Simulation summary

ScInTe2 (scandium indium telluride) (P-3m1), 3 + 3 superlattice
functional: DFT (r2SCAN)
electronic density of states near the Fermi level (within about 0.4 eV): 0.375 states/eV per atom

MoWIrCo intermetallic (P4/mmm), 2 + 2 superlattice
functional: DFT (LDA)
remark: doubtful: it includes the strain energy of another functional's geometry
E_f: -0.14 eV atom⁻¹

Zr2C (zirconium carbide) (P-3m1)
functional: hybrid DFT (HSE06)
remark: doubtful: it includes the strain energy of another functional's geometry
E_f: -0.73 eV atom⁻¹

SrMgCu2 intermetallic (P4/mmm)
functional: PET-OMat-S (machine-learned potential)
E_f: 0.00 eV atom⁻¹